Computed values

Q: What does RPBE give for Pt₂Ge (I4/mmm, no. 139) (remark: −1.33 eV on another face)?
A: The adsorption energy of CO by RPBE is -0.82 eV.

Task: estimate the r2SCAN meta-GGA result for PaOs₂Si₂ (I4/mmm, no. 139).
Answer: formation energy -0.76 eV/atom

Task: estimate the r2SCAN meta-GGA result for the (0001) surface of Ti3Sn2C2 (R-3m).
Answer: work function 5.04 eV

Q: What does r2SCAN meta-GGA give for Co₉Sn₄Ge₇ (R3̄m, no. 166)?
A: The volume is 16.4 Å³/atom.

Q: What does r2SCAN+rVV10 give for Cs₄Li₃TaAs₄ (I4̄2m, no. 121)?
A: The magnetic moment is 0.00 μB/atom.

Task: estimate the r2SCAN+U result for Mg₄TiO₅ (C2/m, no. 12).
Answer: volume 9.7 Å³/atom

Task: estimate the r2SCAN+D4 result for H₂BPO₅ (P1, no. 1).
Answer: formation energy -2.01 eV/atom

Task: estimate the r2SCAN meta-GGA result for a Cr₂Si(332) slab (I4/mcm, no. 140).
Answer: surface energy 1.80 J/m2